## monoclinic ZrO2, native O interstitial, charge +1, spin 1/2, about C1 symmetry, nucleus: Zr with 8 O at 2.10 to 2.30 Å, 2.19 Å from the atom with the most spin
HSE06 results
remark: this charge is never the stable one; the isotropic part is numerically unsure by about 3 MHz; the isotropic part lacks core polarization
isotropic ⁹¹Zr hyperfine coupling a: 9.19 MHz